First-principles data

H-elimination step cyclo[CH(CH3)CH2N(CH3)2SiHO]* → cyclo[CH(CH3)CH2N(CH3)2SiO]* + H* on an Ni(111) slab by r²SCAN+rVV10//rev-vdW-DF2 (remark: not checked against measurements) => reaction energy E_rxn, non-interacting separate adsorbates -0.26 eV